DFT results

Crystal  System  Functional  Remark  Shift in adsorption energy vs. the clean surface (positive if weaker) [eV]
Mo(CH2CHCH2)Cp(CO)2 adsorbed on Mo(110) precovered with 11.4 H per nm²  1.75 nm² cell  optB88-vdW//rev-vdW-DF2  the same calculation in rev-vdW-DF2 missed its lab check on clean surfaces; an adsorbed state may be short-lived; it may split as it lands  1.81